formula	case	functional	remark	adsorption energy for molecular (undissociated) adsorption, negative if favourable [eV]
clean TiN(100) surface	Si2Cl6 adsorbed on a full inhibitor layer of butanethiol (bound by BuSH → C4H9S* + ½ H2; 5.6 per nm²), simulation cell cross-section 1.78 nm²	rev-vdW-DF2//r2SCAN+rVV10	not checked against measurements; the reference layer relaxed to a lower form	-0.33
amorphous HfO₂ film surface with an areal OH density of 6.7/nm²	Hf(NO3)4 adsorbed on a full inhibitor layer of aniline (bound by aniline + OH* → C6H6N* + H2O; 4.2 per nm²), simulation cell cross-section 1.19 nm²	optB88-vdW//r2SCAN+rVV10	not checked against measurements; one patch of a glass that a learned potential made	-0.69
bare (110) face of tungsten	pentakis(dimethylamido)tantalum adsorbed on a full inhibitor layer of aniline (bound by aniline → C6H6N* + ½ H2; 2.7 per nm²), less one molecule per cell,, simulation cell cross-section 1.48 nm²	optB88-vdW//r2SCAN+rVV10	not checked against measurements	-1.24
methylated amorphous SiO₂ with 2.8 Si-CH₃/nm² and 1.4 OH/nm² (model of SiOCH)	tris(tert-butoxy)(hydroxy)silane adsorbed on a full inhibitor layer of (dimethylamino)trimethylsilane (bound by SiMe3(NMe2) + H* → SiC3H9* + C2H7N; 0.7 per nm²), simulation cell cross-section 1.45 nm²	ωB97M-V//r2SCAN+rVV10	not checked against measurements; one patch of a glass that a learned potential made; the slab may have a lower form	-1.03